Calculated properties

| crystal | symmetry | system | functional | remark | E_form [eV per atom] |
|---|---|---|---|---|---|
| V2CuSi2 | P4/mbm, No. 127 | - | GGA-PBEsol | - | -0.33 |
| Co2LaB2 | I4/mmm, No. 139 | - | HSE | doubtful: it includes the strain energy of another functional's geometry | -0.29 |
| CuNi7Sn8 | P-3m1 | - | LDA | doubtful: it includes the strain energy of another functional's geometry | -0.29 |
| Cd7ZnSeTe7 | Pmm2, No. 25 | - | GGA-PBEsol | - | -0.39 |
| AgLaCaSe3 | P2_1/m, No. 11 | - | WC | doubtful: it includes the strain energy of another functional's geometry | -1.49 |
| BiFe2NaO6 | R3, No. 146 | magnetic ordering: ferromagnetic | GGA-PBEsol | - | -1.34 |
| Zn4ScAs2 | P4_2/mnm, No. 136 | - | MACE-MPA-0 (machine-learned potential) | - | -0.14 |
| C2As4O4Se3 | C2/c, No. 15 | - | LDA | doubtful: it includes the strain energy of another functional's geometry | -0.19 |